Computed values

clean rutile SnO$_{2}$(110), Cl atom (in Cl3Hf; bonded to Hf, and to Sn of the surface; one of 2 alike) of the adsorbed product of the step HfCl4 → HfCl3* + Cl*, surface coverage 0.78 nm⁻²
functional: PBEsol ΔSCF on r2SCAN+rVV10 geometries
remark: not checked against measurements; the product may have lower forms
core-level Cl 2p3/2 binding-energy shift (relative to Cl bonded to Hf in gaseous HfCl4): -0.84 eV

an interstitial O2 molecule in amorphous In-Ga-Zn oxide (In:Ga:Zn = 3:2:1), at a site beside a void where it rests at charge 0 as a triplet O2 molecule, with O bonded to In at 2.63 Å, and O bonded to no metal
functional: HSE06 (relaxed in HSE06)
remark: a learned potential made the glass; not checked against measurements, and a related check on crystals missed; one site in one model
effective correlation energy U: 0.85 eV